r2SCAN predicts that LaBrI2 (space group P21/m) (remark: doubtful) has a mean electron mass of 4.26 electron masses.

PBEsol gives Ti2NbPd (space group Fm-3m) a density of states within about 0.2 eV of the Fermi level of 1.026 states/eV per atom, a mean Fermi velocity of 2.783 10⁵ m/s, a shear modulus (Hill average) of 60.64 GPa, a Young's modulus (Hill average) of 161.8 GPa, an elastic constant C11 of 272.1 GPa and an elastic constant C12 of 108.3 GPa.